- monoclinic hafnium(IV) oxide, substitutional Te on the O site, O site in a shell of 4 Hf, mean radius 2.20 Å, charge states +3 and +2 with net moments of 1 μB and 0 μB respectively, the +2 state being metastable: HISS (remark: it has rearranged away from the named sites; one charge is never the lowest (negative U); such barriers missed their lab check, and real ones can be far lower) classical barrier for electron capture at charge state +3 (configuration-coordinate diagram) 0.97 eV, electron capture barrier from Marcus theory (initial charge state +3) 0.98 eV
- diamond cubic Si (space group Fd-3m), vacancy of Si next to a vacancy of Si, net spin 1 μB at charge -1 and 0 μB at charge -2: HISS (remark: the spin is unsure; may be a broken-symmetry spin state; the carrier changes its orbital on the way; such barriers missed their lab check, and real ones can be far lower) classical barrier for electron capture at charge state -1 (configuration-coordinate diagram) 0.00 eV, electron capture barrier from Marcus theory (initial charge state -1) 0.00 eV, Marcus barrier for hole capture in charge state -2 1.04 eV
- α-quartz silicon(IV) oxide (space group P3_221, no. 154), Ag interstitial defect, N↑ − N↓ equivalent to 0 μB at q = +1 and 1 μB at q = 0: DFT (r2SCAN) (remark: one charge is never the lowest (negative U); one vibration describes it poorly; such barriers missed their lab check, and real ones can be far lower) hole capture barrier E_b (classical, CCD, initial charge state q = 0) 2.19 eV
- β-trisilicon tetranitride, substitutional S on the N site, N sublattice position coordinated by 3 Si atoms, mean separation 1.73 Å, total spin magnetization 0 μB (charge state +1), 1 μB (charge state 0): HISS (remark: one charge is never the lowest (negative U); one vibration describes it poorly; such barriers missed their lab check, and real ones can be far lower) hole capture barrier E_b (classical, CCD, initial charge state q = 0) 0.98 eV
- 4H-SiC (space group P63mc), Pd on Si's site, on the hexagonal site of Si, net spin 0 μB at charge +2 and 1 μB at charge +1: DFT (r2SCAN) (remark: such barriers missed their lab check, and real ones can be far lower) hole capture barrier E_b (classical, CCD, initial charge state q = +1) 0.01 eV, Marcus barrier for hole capture in charge state +1 0.01 eV